1. SnSiTe (P4/nmm), +2.4% biaxial strain in the (001) plane: DFT (LDA) density of states within about 0.2 eV of the Fermi level 0.440 states/eV per atom